First-principles data

Within PBEsol on HSE06 geometries, a pair made of an Al vacancy defect and a substitutional Hf impurity at the Al site (Vac_{Al}–Hf_{Al}) in theta-aluminum oxide (C2/m) (charge 0, spin 1, on the Al site with 4 O at a mean 1.77 Å and the Al site with 4 O at a mean 1.77 Å, about Cs symmetry, nucleus: O with 3 Al at 1.77 to 1.89 Å, 2.49 Å from the atom with the most spin, mean of 2 alike) (remark: the ground state is unsure) is found to have a ¹⁷O isotropic hyperfine coupling constant of -9.10 MHz, a ¹⁷O anisotropic hfi parameter (A∥ − a)/2 of -11.4 MHz, a ¹⁷O CQ of 1.01 MHz and a spin density integrated over the atom's Voronoi cell of 0.139 electrons.
Within rev-vdW-DF2, an ordered monolayer of the aminosilane C22H49NSi (O-H* + R-SiMe2(NMe2) → O-SiMe2R* + HNMe2, R = octadecyl) on Si(111), with one OH on each top Si atom (3.13 molecules per nm², 2 per cell) (remark: this kind of calculation missed its lab check; such tilts were far too large) is found to have an average chain tilt angle with respect to the surface normal of 56 °.
A pair made of a H interstitial defect and a substitutional Hf impurity at the Y site (H_{i}–Hf_{Y}) in cubic yttria (0 charge state, on the 6-fold coordinated Y site (Y–O = 2.28 Å)) was studied in r²SCAN, where its Bader partial charge q on one yttrium atom lying 3.4 Å from the defect center equals 2.20 e, its Bader partial charge q on one oxygen atom lying 3.6 Å from the defect center equals -1.44 e, its Bader partial charge q on one oxygen atom lying 3.8 Å from the defect center equals -1.45 e, its Bader partial charge q on one oxygen atom lying 4.1 Å from the defect center equals -1.45 e, its Bader partial charge q on one oxygen atom lying 4.2 Å from the defect center equals -1.44 e and its Bader partial charge q on one yttrium atom lying 4.4 Å from the defect center equals 2.20 e.
A surface Ir atom (bonded to 9 Ir, and to W of the adsorbate; 0.1 Å above the adsorbate-free surface's top heavy atom) beside the adsorbed product of the step WCl5 → WCl4* + Cl* on Ir(111) (clean surface) (areal coverage of 0.98 per square nanometer) was studied in r2SCAN+rVV10 (remark: the product may have lower forms), where its shortest Ir–Ir bond length equals 2.68 Å, its longest Ir-Ir bond distance equals 2.82 Å and its d(Ir–W_ads) equals 2.34 Å.
Within r2SCAN+rVV10, the reaction O-H* + In(NMe2)3 → O-In(NMe2)2* + HNMe2 (first ligand exchange) on amorphous InGaZnO4 surface with 6.9 OH groups per square nanometer (1.16 nm² supercell) (remark: one patch of a glass that a learned potential made) is found to have an energy of the slab's highest occupied state with respect to vacuum after reaction and desorption of any gaseous byproduct of -4.58 eV, an E_LUMO of the reacted slab vs. vacuum (any gas-phase product removed) of -3.62 eV and a reaction-induced change in the cell's outward surface dipole, with any gaseous byproduct removed, relative to the surface before the step of 0.29 e Å.
Within optB88-vdW//rev-vdW-DF2, the step SiHCH3* → CH3* + SiH* on the tetragonal polymorph of MoSi2, (110) facet, Mo/Si-terminated (remark: the same calculation in rev-vdW-DF2 missed its lab check) is found to have a forward activation barrier from the adsorbed reactant of 1.00 eV.
Al(dmap)I2 adsorbed on Al/Cu-terminated θ-CuAl2(101) (dmap: 1-dimethylamino-2-propoxide) was studied in detailed balance with unit sticking on optB88-vdW//rev-vdW-DF2 (remark: the same calculation in rev-vdW-DF2 missed its lab check on binding energies; some starts fell apart, so it may be short-lived), where its log10(kd/s⁻¹) for desorption at 200 °C equals 2.0, its log10(kd/s⁻¹) for desorption at 300 °C equals 4.8 and its log10(kd/s⁻¹) for desorption at 400 °C equals 6.7.
Within r²SCAN, Ir on Sr's site in Aurivillius-phase SrBi2Ta2O9 (Cmc21) is found to have a dNN(Ir–O) at q = +3 of 1.93 Å, a distance of the Ir atom from the lattice site, charge +3 of 1.02 Å, a dNN(Ir–O) at q = +2 of 1.97 Å, a distance of the Ir atom from the lattice site, charge +2 of 0.81 Å, a dNN(Ir–O) at q = +1 of 1.96 Å and a distance of the Ir atom from the lattice site, charge +1 of 1.08 Å.